{"formula": "HgVO3", "sg": "P-1", "xc": "r²SCAN+rVV10", "volume [Å³/atom]": 14.0}